With r2SCAN, we obtain for KPd2P4 in I4/mmm an incompressibility of 91 GPa.
Calculations on the (10-11) surface plane of trigonal Zn<sub>2</sub>CaAs<sub>2</sub> in P-3m1 with HSE06, as a correction to r2SCAN+rVV10 (remark: about 0.4 eV more on a face of like energy) yield an ionization potential from the HSE06 hybrid functional of 3.99 eV and a HSE06 electron affinity of the most stable surface of 2.71 eV.